{"formula": "Cu1 O3 V1", "sg": "C2/c", "xc": "r2SCAN+U", "heat of formation [eV/atom]": -1.77}
{"formula": "Ag1 Ga1 Ge1 S4", "sg": "I-4", "xc": "r2SCAN", "heat of formation [eV/atom]": -0.54}